Computed values

Task: estimate the r2SCAN result for I substituting for Cl in a sheet of TlOCl (1 in 8).
Answer: substitution energy 0.48 eV

Q: What does PBEsol give for Ta2Re4W in C2/m?
A: The mean atomic volume is 15.5 Å^3/atom.

Measurements on Au (Fm-3m) find a band gap of 0 eV (a metal, no gap).
Q: What does HSE06 give for rhombohedral gold in R-3m?
A: The theoretical energy gap is 0.00 eV.

Q: What does r²SCAN+rVV10 give for the (001) surface of ZrNiGe in Pnma (14.6 Å film)?
A: The surface energy is 2.74 J/m^2.

Task: estimate the HSE06 result for the neutral zirconium vacancy in monoclinic Sc3Zr in C2/m (cell size N_atoms = 32).
Answer: density of electronic states g(E) within roughly 0.4 eV on either side of the Fermi level 1.192 states/eV per atom

Q: What does HSE03 give for the (100) orthorhombic La2Cu2O5 surface in Pbam (t_film = 5.4 Å)?
A: The theoretical energy gap is 0.00 eV.

Q: What does mBEEF give for the neutral silicon vacancy (site 2 of 7) in trigonal SnGe4Si7 in P3m1 (36-atom supercell, referenced to the pure elements) (remark: doubtful: it includes the strain energy of another functional's geometry)?
A: The formation energy is 1.31 eV.

Q: What does PET-OMat-S (machine-learned potential) give for a lead substitutional on silver (site 1 of 5) in tetragonal Au3Ag12Cu in P4/mmm (1 in every 24 substituted)?
A: The substitution energy is 0.36 eV.

Q: What does HSE06 give for a thin film exposing the (100) face of ScPd2Cu (~10 Å slab cut parallel to {110} of the tetragonal parent structure, with Mn occupying the outermost Cu sites)?
A: The total magnetic moment per atom is 0.45 Bohr magnetons per atom.

Task: estimate the HSE06 result for Al substituting for B in Pd2B in Pnnm (1 in 8).
Answer: density of electronic states g(E) within roughly 0.4 eV on either side of the Fermi level 0.210 states/eV per atom

Task: estimate the PBEsol result for the (001) orthorhombic trinickel phosphide surface in Cmcm (t_film = 13.1 Å).
Answer: surface energy 2.27 J/m^2

Task: estimate the PBEsol+D3(BJ) result for tetragonal Ga2Sn2Bi in I4/mmm.
Answer: theoretical energy gap 0.00 eV

Task: estimate the HSE06 result for a neutral antimony-on-phosphorus antisite (site 3 of 3) in trigonal Ga8P3As2Sb3 in P3m1 (48-atom supercell, referenced to the pure elements) (remark: doubtful: it includes the strain energy of another functional's geometry).
Answer: formation energy 0.45 eV

Task: estimate the HSEsol result for tetragonal SnC2Si5 in P-42m.
Answer: theoretical energy gap 0.00 eV

Q: What does r2SCAN give for a tellurium substitutional on antimony in orthorhombic InGa4As4Sb in Imm2 (1 in every 5 substituted) (remark: doubtful)?
A: The substitution energy is 0.09 eV.

Q: What does PET-OMat-S (machine-learned potential) give for orthorhombic Hf3Co2CuAu2 in Ama2?
A: The formation energy from the elements is -0.46 eV atom⁻¹.

Task: estimate the PET-OMat-S (machine-learned potential) result for monoclinic AgSbSe3 in C2/m.
Answer: formation energy from the elements -0.13 eV atom⁻¹

Q: What does vdW-DF3-opt1 give for a neutral zinc-on-zirconium antisite in trigonal ZrRh3Zn2 in P-3m1 (cell size N_atoms = 36)?
A: The density of electronic states g(E) within roughly 0.4 eV on either side of the Fermi level is 0.409 states/eV per atom.

Task: estimate the HISS result for a thin film exposing the (100) face of YZnSn2 (ca. 9 Å thick, outermost tin exchanged for indium) (remark: doubtful).
Answer: work function φ 4.17 eV

Q: What does HSE06 give for tetragonal Mn2FeAl3 in P4/mmm (remark: doubtful: it includes the strain energy of another functional's geometry)?
A: The formation energy from the elements is 0.07 eV atom⁻¹.

Q: What does SCAN+rVV10 give for a neutral gold-on-silver antisite (site 1 of 3) in orthorhombic Au4Ag3Bi in Pmma (cell size N_atoms = 32) (remark: doubtful)?
A: The density of electronic states g(E) within roughly 0.4 eV on either side of the Fermi level is 0.268 states/eV per atom.

Q: What does r2SCAN give for a neutral Sn vacancy (site 1 of 3) in SnGeTe2 in C2 (36-atom cell)?
A: The theoretical maximum gap around the Fermi energy is 0.500 eV and the theoretical ε(lowest unoccupied) − ε(highest occupied) is 0.000 eV.

Q: What does EV93 give for cubic calcium metagermanate perovskite?
A: The theoretical energy gap is 1.38 eV.

Q: What does HSE06 give for the (100) monoclinic Sr4SbBr5 surface in C2/m (t_film = 9.2 Å)?
A: The surface energy is 0.14 J/m^2.